According to r²SCAN, Hf$_3$SiN$_2$ (space group P6$_3$/mmc) has an E$_{form}$ of -1.44 eV atom⁻¹.
At the r²SCAN level, the (101) surface of TaWSi4 (space group P4/mmm) shows a surface energy of 2.25 J/m^2.
At the r²SCAN level, BaV2O6 (space group C222) shows an electronic part of the relative permittivity at the r²SCAN level of 3.65.
According to HSE, Sm$_3$GaS$_6$ (space group Pnnm) (remark: 4f levels left out) has a calculated lowest direct bandgap of 1.58 eV and a calculated E$_g$^SOC of 1.53 eV.
According to HSE, NaTlNiF6 (space group P-31c) has a calculated bandgap energy of 3.94 eV.
According to r²SCAN, In$_{24}$VSi$_{11}$S$_{36}$ (space group P1) has an E$_{form}$ of -0.58 eV atom⁻¹.
At the r²SCAN+rVV10 level, the (0 0 1) facet of LiPbI$_3$ (space group P2$_1$/m) shows a surface energy of 0.10 J/m^2.
According to r²SCAN, La$_2$Ni$_4$ZnGe$_3$ (space group P-4m2) has a ΔE for the lowest-energy site swap of two unlike atoms of 0.38 eV.
According to r²SCAN+rVV10, Li$_2$SnI$_6$ (space group P-31c) has a mass density of 4.86 g/cc, a signed distance to the hull of all other phases (positive above) of 50 meV per atom and a cohesive energy E$_c$ of 2.49 eV atom⁻¹.
At the r²SCAN level, Ti$_{16}$Fe$_{15}$Sb (space group Fm-3m) shows a rigidity modulus of 56 GPa and a Young's modulus of 142 GPa.
At the DD-r²SCANH with spin-orbit coupling level, Na2ThCl6 (space group P42/mnm) shows a calculated bandgap energy of 8.40 eV.
According to r²SCAN, TlHf$_5$N$_4$ (space group R-3m) has a rigidity modulus of 103 GPa and a Young's modulus of 264 GPa.
At the HSE level, Ca$_{10}$AlTi$_8$TaSi$_{10}$O$_{50}$ (space group P-1) shows a calculated E$_g$^SOC of 4.54 eV.
At the r²SCAN level, Al2AgYb (space group R-3m) shows a mass density of 7.13 g/cc, a signed distance to the hull of all other phases (positive above) of 5 meV per atom, a cohesive energy E$_c$ of 3.41 eV atom⁻¹ and an electronic DOS g(E$_F$) of 0.65 per eV per atom.
At the r²SCAN level, Ag$_2$CdSiTe$_2$Se$_2$ (space group C2) shows a mass density of 5.57 g/cc and a cohesive energy E$_c$ of 2.96 eV atom⁻¹.
According to r²SCAN, ScCo$_2$B$_2$ (space group I4/mmm) has a bulk elastic modulus of 184 GPa.
According to r²SCAN, the (1 2 1) facet of MgH$_2$ (space group Pbca) has a surface energy of 0.46 J/m^2.
At the r²SCAN level, the (4 1 1) facet of Nb$_5$GaSb$_2$ (space group I4/mcm) shows a surface energy of 1.80 J/m^2.
According to HSE, ZnInAsSe (space group R3m) has a calculated lowest direct bandgap of 0.98 eV and a calculated E$_g$^SOC of 0.85 eV.
According to r²SCAN, ZrGaGe (space group Cmcm) has a calculated bandgap energy of 0.00 eV.
According to r²SCAN, Y$_2$Cu$_2$Ge$_3$ (space group Cmcm) has a mass density of 6.83 g/cc, a signed distance to the hull of all other phases (positive above) of 12 meV per atom, a cohesive energy E$_c$ of 4.63 eV atom⁻¹ and an electronic DOS g(E$_F$) of 0.22 per eV per atom.
According to PBE0, CaTi2F10 (space group P21/m) has a magnetic moment of 0.00 Bohr magnetons per atom.
According to r²SCAN+rVV10, alpha-Ge has a mass density of 5.34 g/cc, a signed distance to the hull of all other phases (positive above) of -1 meV per atom and a cohesive energy E$_c$ of 4.06 eV atom⁻¹. In experiments on Ge (Fd-3m), the density is 5.36 g/cm³ (diamond, 293 K) and the cohesive energy is 377 kJ/mol, or 3.91 eV per atom (heat of atomization).
According to LDA, Ba2NiIr (space group Amm2) has a mass density of 8.16 g/cc, a signed distance to the hull of all other phases (positive above) of 86 meV per atom and an electronic DOS g(E$_F$) of 0.76 per eV per atom.